bare Si(001)-2×1, band of the bend of GeH bonded to three Si (2 modes per cell) at the reacting site after the step AsH3(g) → AsH2* + H* (at the two atoms of one dimer (bare Si and bare Ge)), cell area 2.4 nm² by r2SCAN+rVV10 (remark: the product may have lower forms) => harmonic wavenumber of the lowest mode in the band 563 cm-1, harmonic vibrational frequency of the band's highest mode 572 cm-1